Calculated properties

[PW6B95-D3(BJ)//ωB97X-D3(BJ)] homogeneous gas-phase silylation step MoI4 + SiHCl3 → Mo(SiCl3)I3 + HI (remark: not checked against measurements): reaction enthalpy at 298 K = 86.2 kJ/mol
[r²SCAN-D4//ωB97X-D3(BJ)] abstraction Si(CH3)4(g) + O(g) → Si(CH2)(CH3)3(g) + OH(g): reaction enthalpy at 298 K = -29.1 kJ/mol
[r²SCAN-D4//ωB97X-D3(BJ)] reaction of W(OH)3Cl3 with H2O to form W(OH)4Cl2 and HCl in the gas phase (remark: the same calculation in ωB97M-V missed its lab check on transition metals' reaction enthalpies): reaction enthalpy at 298 K = -4.1 kJ/mol
[CCSD(T)//ωB97X-D3(BJ)] MoO2I2 + Al(C2H5)3 → MoO2(C2H5)I + Al(C2H5)2I (gas-phase ligand exchange) (remark: not checked against measurements): reaction enthalpy at 298 K = -48.9 kJ/mol
[PBE0-D3(BJ)//ωB97X-D3(BJ)] reaction of SiF4 with H2O2 to form SiF3OOH and HF in the gas phase: reaction enthalpy at 298 K = 51.6 kJ/mol
[PW6B95-D3(BJ)//ωB97X-D3(BJ)] the gas-phase reaction CoCp(CO)2 + Si(OCH3)(OSiH3)3 → Co(CH3O)(CO)2 + Si(OSiH3)3(cyclo[CHCHCHCHCH]), second reactant: a molecular model of a methoxy group; surface modeled: silica (remark: not checked against measurements): reaction enthalpy at 298 K = 224.6 kJ/mol
[ωB97M-V//ωB97X-D3(BJ)] NbBr5 + SiCl4 → NbBr4Cl + SiBrCl3 (gas-phase ligand exchange) (remark: not checked against measurements): reaction enthalpy at 298 K = 5.8 kJ/mol, Gibbs energy of reaction at 100 °C and 1 bar = -1.3 kJ/mol, Gibbs energy of reaction at 200 °C and 1 bar = -3.3 kJ/mol, Gibbs energy of reaction at 300 °C and 1 bar = -5.4 kJ/mol, Gibbs energy of reaction at 400 °C and 1 bar = -7.5 kJ/mol
[ωB97M-V//ωB97X-D3(BJ)] Sc(C2H5)2Cl + Zn(C2H5)2 → Sc(C2H5)3 + Zn(C2H5)Cl (gas-phase ligand exchange) (remark: not checked against measurements): reaction enthalpy at 298 K = 77.8 kJ/mol, Gibbs energy of reaction at 100 °C and 1 bar = 77.9 kJ/mol, Gibbs energy of reaction at 200 °C and 1 bar = 77.4 kJ/mol, Gibbs energy of reaction at 300 °C and 1 bar = 76.8 kJ/mol, Gibbs energy of reaction at 400 °C and 1 bar = 76.0 kJ/mol
[PW6B95-D3(BJ)//ωB97X-D3(BJ)] homogeneous gas-phase addition reaction MoO2(acac)2 + SiH4 → Mo(SiH3O)(acac)2(OH), acac: acetylacetonate (remark: not checked against measurements): reaction enthalpy at 298 K = -127.4 kJ/mol
[r²SCAN-D4//ωB97X-D3(BJ)] the gas-phase ligand exchange SiH2I2 + SiCl(CH3)3 → SiHClI2 + SiH(CH3)3 (remark: not checked against measurements): reaction enthalpy at 298 K = 26.6 kJ/mol
[PBE0-D3(BJ)//ωB97X-D3(BJ)] reaction of Sn(CH3)(NH2)3 with NH3 to form Sn(NH2)4 and CH4 in the gas phase: reaction enthalpy at 298 K = -21.1 kJ/mol
[PW6B95-D3(BJ)//ωB97X-D3(BJ)] reaction of TaI5 with CH3SH to form Ta(CH3S)I4 and HI in the gas phase (remark: the same calculation in ωB97M-V missed its lab check on transition metals' reaction enthalpies): reaction enthalpy at 298 K = 9.7 kJ/mol
[r²SCAN-D4//ωB97X-D3(BJ)] gas-phase protolysis MoO2(acac)2 + (CH3)3CNH2 → MoO2((CH3)3CNH)(acac) + Hacac, Hacac: acetylacetone (enol), acac: acetylacetonate (remark: the same calculation in ωB97M-V missed its lab check on transition metals' reaction enthalpies): reaction enthalpy at 298 K = 60.9 kJ/mol
[PW6B95-D3(BJ)//ωB97X-D3(BJ)] the gas-phase protolysis HfCl3F + HCl → HfCl4 + HF (remark: the same calculation in ωB97M-V missed its lab check on transition metals' reaction enthalpies): reaction enthalpy at 298 K = 20.7 kJ/mol
[CCSD(T)//ωB97X-D3(BJ)] reaction of WO(OH)2F2 with H2O to form WO(OH)3F and HF in the gas phase (remark: the same calculation in ωB97M-V missed its lab check on transition metals' reaction enthalpies): reaction enthalpy at 298 K = 23.7 kJ/mol
[r²SCAN-D4//ωB97X-D3(BJ)] gas-phase oxidative addition Rh(C2H4)Cp + H2S → RhH(C2H4)Cp(SH) (remark: the same calculation in ωB97M-V missed its lab check on transition metals' reaction enthalpies): reaction enthalpy at 298 K = -139.7 kJ/mol